## Sc4RuCo intermetallic (I422)
r²SCAN results
volume: 19.2 Å³/atom

## zirconium oxide (Zr27O49) (P3m1), -0.8% (11-20) biaxial strain
MACE-MPA-0 (machine-learned potential) results
energy relative to the unstrained cell: 1.327 meV/atom
mean in-plane stress, positive in tension: -2.240 GPa

## sodium magnesium iodide (Na2MgI4) (Cmmm)
optB88-vdW results
calculated band gap: 3.43 eV

## LaNi2S4 (I41/a), spins alternating (001) planes
optB88-vdW results
density of states within about 0.4 eV of the Fermi level: 0.859 states/eV per atom
largest spin moment on one atom: 0.218 μB

## vanadium selenide (V3Se4) (P-1), +2.25% [100] uniaxial strain, lateral dimensions fixed
PBEsol+DMFT results
largest lasting moment of a d shell in the paramagnet: 2.220 μB
largest instantaneous moment of a d shell: 2.619 μB

## VPtS2Se2 (Pm)
HSE12s results
calculated band gap: 0.00 eV

## MgBe3Se4 (P-43m), -3% biaxial strain in the (001) plane
HSE06 results
volume: 18.6 Å³/atom

## strontium lanthanum tantalum oxide (Sr2LaTaO6) (R-3)
HSE06 results
energy of formation: -3.22 eV/atom

## NaBrF6 (R-3m)
EV93 results
calculated band gap: 3.76 eV

## MnAu3 intermetallic (I4/mmm)
PBEsol results
remark: not the ground state
volume: 16.4 Å³/atom

## hafnium titanium molybdenum nitride (HfTiMo2N2) (Pm), applied [001]–[010] shear of +6.75%
LDA results
density of states within about 0.2 eV of the Fermi level: 0.451 states/eV per atom
energy relative to the unstrained cell: 29.79 meV/atom
shear stress: 11.35 GPa

## Mg2AsN3 (Cmc2_1)
DD-r2SCANH results
calculated smallest direct gap: 5.049 eV
median energy of the optical transitions: 10.32 eV

## calcium titanium bromide (CaTiBr5) (C2/c)
HSE06 results
net moment: 0.14 μB/atom

## hafnium aluminum niobium nitride (HfAlNbN3) (P-3m1), P-3m1 ordered phase, 33% dissimilar pairs
WC results
calculated band gap: 0.00 eV

## C5H8NO3PSe (P2_1/c)
rVV10 results
remark: doubtful
hole mass (harmonic mean over directions): 6.133 m_e

## strontium cobalt tungsten oxide (Sr2CoWO6) (Fm-3m), +1.6% (001) biaxial strain
PET-OMat-S (machine-learned potential) results
energy relative to the unstrained cell: 3.924 meV/atom
mean in-plane stress, positive in tension: 3.059 GPa

## TaP (Cmcm)
PBEsol results
volume: 14.9 Å³/atom

## ordered PbS0.2Te0.8 (R-3m)
HSE06 results
calculated band gap: 1.05 eV

## calcium scandium bismuth oxide (Ca2ScBiO6) (Fm-3m)
LDA results
calculated smallest direct gap: 2.134 eV

## chalcopyrite AgAlSe2, uniaxially strained by -0.8% along [110]
WC results
energy relative to the unstrained cell: 0.256 meV/atom
uniaxial stress, positive in tension: -0.416 GPa

## Y2Pt intermetallic (Pnma)
HSE06 results
calculated band gap: 0.00 eV

## SbAlB2P4 (P3m1)
PBEsol results
density of states within about 0.2 eV of the Fermi level: 0.205 states/eV per atom

## Nb4VRh5 intermetallic (P4/mmm), +1.5% (001) biaxial strain
r²SCAN results
remark: doubtful
energy relative to the unstrained cell: 7.470 meV/atom

## Be2BO3H (R-3c)
mTASK results
remark: doubtful
mean electron mass: 7.35 m_e